First-principles data

unpassivated β-Ga2O3 (010) surface, etch step Cl2(g) → Cl (on 1 O) + Cl (on 2 Ga), with the surface's O-Ga formed (Cl2 breaking its Cl-Cl bond), 1.37 nm² cell by r2SCAN+rVV10 (remark: the surface is metastable, as it has a lower form) => ΔZPE‡ (relative to the adsorbed state) 0.00 eV, ZPE correction to the transition-state energy relative to the separated reactants 0.03 eV, zero-point energy correction to the adsorption energy prior to reaction 0.03 eV, vibrational zero-point correction to the product energy with respect to the infinitely separated reactants 0.04 eV
Si(111), with one H on each top Si atom, etch step OH(g) → OH (on its neighbour Si and a further Si), with the surface's Si-Si parted (the first reaction of OH• near the Si-Si back bond of (*Si)2Si(OH)2; once the site has reacted with 1 H2O), 1.15 nm² cell by r2SCAN+rVV10 (remark: its electronic state is in doubt) => zero-point correction to the activation barrier (from an intermediate) 0.00 eV, zero-point energy correction to the transition-state energy, relative to the separated reactants 0.14 eV, zero-point contribution to the reaction energy, referenced to the separated reactants and taken to the product 0.17 eV
bare (110) surface of GaAs, etch step *GaF + HF(g) → *GaF-F + H (on 1 As) (HF splitting its H-F bond; once the site has reacted with 1 HF), 1.35 nm² cell by r2SCAN+rVV10 (remark: the saddle covers only a later part of the step) => ΔZPE‡ (relative to the adsorbed state) -0.11 eV, ZPE correction to the transition-state energy relative to the separated reactants -0.09 eV
(111) surface of germanium with one H atop every top-layer Ge atom, etch step (*Ge)GeCl3 + H(g) → *Ge• + GeHCl3(g) (H• breaking the last Ge-Ge back bond), 1.25 nm² cell by r2SCAN+rVV10 (remark: its electronic state is in doubt) => zero-point energy correction to the activation barrier, relative to the adsorbed state 0.03 eV, zero-point energy correction to the transition-state energy, relative to the separated reactants 0.05 eV, change in zero-point energy from the separated reactants to the separated products 0.19 eV